compound & symmetry & system & method & result \\
\hline
FeCoNi$_2$ & P4/mmm & - & r2SCAN & DOS within ~0.4 eV of E$_F$ 0.566 states/eV per atom; spin polarization near the Fermi level -52.28 %; largest on-site spin moment 2.963 μB \\
CaNi$_4$Ga$_6$ & P-6m2 & - & AM05 & DOS within ~0.4 eV of E$_F$ 0.405 states/eV per atom \\
Mo2VO6 & P42/mnm & - & PBEsol & DOS within ~0.4 eV of E$_F$ 0.487 states/eV per atom; spin polarization near the Fermi level 27.16 %; largest on-site spin moment 0.712 μB \\
CaPt$_2$AuO$_6$ & C2/m & - & PBEsol & DOS within ~0.4 eV of E$_F$ 0.281 states/eV per atom \\
MgSc2Ru4Al & P4/mmm & neutral Al vacancy, 32-atom cell & PBEsol & DOS within ~0.4 eV of E$_F$ 0.849 states/eV per atom \\
W$_3$VS$_4$Se$_4$ & Cm & neutral W vacancy (site 1 of 3), simulation box of 24 atoms & rev-vdW-DF2 & DOS within ~0.4 eV of E$_F$ 0.448 states/eV per atom \\
SrZr$_2$Pt$_2$ & I4/mmm & neutral Pt vacancy, simulation box of 25 atoms & HSE06 & DOS within ~0.4 eV of E$_F$ 0.546 states/eV per atom \\
Si$_8$CGe$_7$ & Pm & Al substitutional on Si (site 3 of 8), 1 of 16 replaced & r2SCAN & DOS within ~0.4 eV of E$_F$ 0.132 states/eV per atom \\
La$_4$PdAg$_3$ & Pmm2 & neutral Ag vacancy (site 3 of 3), simulation box of 32 atoms & PBEsol & DOS within ~0.4 eV of E$_F$ 1.056 states/eV per atom \\
InGa$_{14}$Al$_9$N$_{15}$P$_9$ & P31m & - & r²SCAN+SOC & DOS within ~0.4 eV of E$_F$ 0.055 states/eV per atom \\
Fe$_5$Ni$_3$B$_4$ & Amm2 & - & r2SCAN & DOS within ~0.4 eV of E$_F$ 0.543 states/eV per atom; spin polarization near the Fermi level -53.21 %; largest on-site spin moment 2.681 μB \\
Ni$_2$Se$_3$ & R-3c & neutral Se interstitial, simulation box of 30 atoms & HSE06 & DOS within ~0.4 eV of E$_F$ 0.467 states/eV per atom \\
Fe$_7$Co & Pmmm & Al substitutional on Co, 1 of 4 replaced & PBEsol & DOS within ~0.4 eV of E$_F$ 0.881 states/eV per atom; spin polarization near the Fermi level 19.70 %; cell spin magnetic moment 66.97 μB; largest on-site spin moment 2.397 μB \\
Ba$_7$Al$_4$Ge$_9$ & Fmm2 & neutral Ge vacancy (site 3 of 5), simulation box of 40 atoms & HSE06 & DOS within ~0.4 eV of E$_F$ 0.268 states/eV per atom \\
IrCuAl$_2$ & Fm-3m & neutral Al vacancy, simulation box of 32 atoms & optB88-vdW & DOS within ~0.4 eV of E$_F$ 0.353 states/eV per atom \\
Pd$_4$Ge & Cmmm & - & LDA & DOS within ~0.4 eV of E$_F$ 0.508 states/eV per atom \\